{"formula": "Bi₂Ir₂STe", "sg": "P2₁", "xc": "PET-OMAD-S (machine-learned potential)", "Hill-averaged shear modulus GH [GPa]": 69.41, "modulus of elasticity (Hill average) [GPa]": 176.1, "highest zone-center phonon frequency of the computed cell [cm⁻¹]": 297.6, "mixing energy relative to IrBiTe and IrBiS in the P213 structure [meV per atom]": 58.35, "Poisson's ratio νH in the Hill approximation": 0.268, "polycrystalline longitudinal elastic wave velocity vl [km s⁻¹]": 4.194}
{"formula": "HfS₂Se₄Zr₂", "sg": "Cm", "xc": "r2SCAN+D3(BJ)", "remark": "doubtful", "average electron effective mass [m₀]": 0.57}